DFT results

When RbCrTe2 (P-3m1) is calculated with r2SCAN+rVV10, the m_h* (ab plane) is 0.56 m_e.
When the 121Sb Mössbauer spectrum of Ca3Cu4Sb4 (No. 164) is calculated with r2SCAN, the site-averaged isomer shift δ_IS (rel. to InSb) is 1.54 mm/s.
We ran r2SCAN on Fe6CoGe (No. 123) and found that its imaginary part of the dielectric constant due to interband transitions at 3 eV is 14 and its imaginary part of the dielectric constant due to interband transitions at 5 eV is 6.3.
We ran r2SCAN on Sc4OsCu2Ga (No. 166) and found that its N(E_F) is 0.54 per eV per atom.